adsorbed IrF on Al/Ir-terminated IrAl(110)
functional: rev-vdW-DF2
shortest interfacial Ir–Al bond, adsorbate Ir to surface Al: 2.36 angstrom
shortest Ir-Ir bond length at the adsorbate/surface interface: 2.64 angstrom
length of the Ir–F bond in the adsorbed state: 1.88 angstrom